Calculated properties

Calculations on the gas-phase electron-impact dissociative ionization BO(OH) + e⁻ → OH⁺ + BO + 2e⁻ with PBE0-D3(BJ)//ωB97X-D3(BJ) (remark: not checked against measurements) yield a thermochemical threshold energy at 0 K of 19.01 eV.
With HSE06, we obtain for an adatom of Y on free-standing monolayer InSe (remark: the same atoms are lower as another defect; such sites, shapes and spins missed their lab check) a net spin moment (charge +2) of 1 μB, a distance from the Y atom to its nearest neighbour, Se (charge +2) of 2.77 Å, a height of the Y atom above the sheet's outer atomic plane (charge +2) of 1.47 Å, a Bader charge of the Y atom (charge +2) of 1.49 e, a net spin moment (charge +1) of 0.0 μB and a distance from the Y atom to its nearest neighbour, Se (charge +1) of 2.71 Å.